Computed values

formula & symmetry & case & functional & remark & electron effective mass [m_e] & experiment \\
\hline
4H-silicon carbide & P63mc & - & PBE+D3 & - & 0.36 & electron mass = 0.4 m_e (4H, per valley with 3 valleys, used for Richardson constant on (0001)) \\
Pb3ZrHf2O9 & Pmm2 & - & r2SCAN+rVV10 & - & 0.32 & - \\
SnSiGe2O8 & P2/m & sheared by +3.38% between the [001] and [010] axes & LDA & - & 0.28 & - \\
Al6P2As3Sb & Cm & uniaxial strain ε = +1.6% along [001] & PBE & doubtful & 0.16 & - \\